Computed values

Within r²SCAN+U shifted to the HSE06 gap, Fe$_{2}$O$_{5}$Sr$_{3}$ (Immm) is found to have a refractive index at 589 nm (along a) of 2.37, a refractive index at 589 nm (along b) of 2.10 and a refractive index at 589 nm (along c) of 2.09. RbGa(HPO3)2 (P63mc) was studied in r²SCAN shifted to the HSE06 gap, where its refractive index at 589 nm (across c) equals 1.62 and its refractive index at 589 nm (along c) equals 1.60.